First-principles data

C3N6Sc2 (R-3c, #167) was studied in DFT (r2SCAN), where its density equals 2.35 g/cm³, its energy above competing phases equals -67 meV/atom and its cohesive energy equals 6.28 eV/atom. OsRaSc2 (R-3m, #166) was studied in DFT (r2SCAN), where its density equals 6.86 g/cm³, its energy above competing phases equals 425 meV/atom and its cohesive energy equals 4.31 eV/atom. BeP2Sn (Pna21, #33) was studied in r2SCAN+rVV10, where its density equals 4.00 g/cm³, its energy above competing phases equals 7 meV/atom and its cohesive energy equals 3.91 eV/atom. Li2TlMgSbSe4 (P63mc) was studied in r2SCAN+rVV10, where its density equals 5.25 g/cm³ and its cohesive energy equals 3.27 eV/atom. AlMn4N8Si3 (P-4, #81) was studied in DFT (r2SCAN), where its density equals 4.32 g/cm³, its cohesive energy equals 5.31 eV/atom and its states at Fermi level equals 0.311 per eV per atom. GaO5Re (P212121, #19) was studied in DFT (r2SCAN), where its density equals 5.08 g/cm³, its energy above competing phases equals 56 meV/atom and its cohesive energy equals 5.28 eV/atom. Mn12Ge11SiO36 (P1) was studied in hybrid DFT (HSE06), where its density equals 4.78 g/cm³ and its energy above competing phases equals 2 meV/atom. Cs2Ti6O6N3 (P21/c) was studied in DFT (r2SCAN), where its density equals 5.18 g/cm³, its energy above competing phases equals 33 meV/atom, its cohesive energy equals 6.10 eV/atom and its states at Fermi level equals 0.37 per eV per atom. Hf31O64Ru (Cm, #8) was studied in DFT (r2SCAN), where its density equals 10.32 g/cm³, its energy above competing phases equals 57 meV/atom and its cohesive energy equals 7.68 eV/atom. Within DFT (r2SCAN), Au2LiNZr3 (Fd-3m, #227) is found to have a density of 9.90 g/cm³, an energy above competing phases of 42 meV/atom, a cohesive energy of 5.26 eV/atom and a states at Fermi level of 0.61 per eV per atom. Within r2SCAN+rVV10, ordered In0.875Al0.125Sb (F-43m, #216) is found to have a density of 5.52 g/cm³, an energy above competing phases of 5 meV/atom and a cohesive energy of 2.99 eV/atom. AlBa2NbO6 (Fm-3m, #225) was studied in DFT (r2SCAN), where its density equals 6.42 g/cm³, its energy above competing phases equals 10 meV/atom and its cohesive energy equals 6.34 eV/atom. Within DFT (r2SCAN), Sr2PbO4 (Pbam) is found to have a density of 6.75 g/cm³ and a cohesive energy of 4.81 eV/atom. C2TaU (P63/mmc, #194) was studied in DFT (r2SCAN), where its density equals 14.41 g/cm³, its energy above competing phases equals -102 meV/atom, its cohesive energy equals 7.79 eV/atom and its states at Fermi level equals 0.60 per eV per atom. GaO5SiV (Pnma, #62) was studied in DFT (r2SCAN), where its density equals 4.14 g/cm³, its energy above competing phases equals 19 meV/atom and its cohesive energy equals 5.89 eV/atom. Cs2CuLiMg2Te4 (C222, #21) was studied in r2SCAN+rVV10, where its density equals 4.64 g/cm³, its energy above competing phases equals 10 meV/atom and its cohesive energy equals 3.18 eV/atom.